MnFe3 (P4/mmm) was studied in MEAM (force field), where its volume per atom equals 12 Å³/atom.
TaWCu6 (P-6m2, no. 187) was studied in optB88-vdW (remark: doubtful: it includes the strain energy of another functional's geometry), where its ΔHf equals 0.3 eV per atom.